Calculated properties

NiV2Se6 [C2/m, #12], 2D sheet, N = 2 layers by r2SCAN+rVV10 → vacuum work function 5.34 eV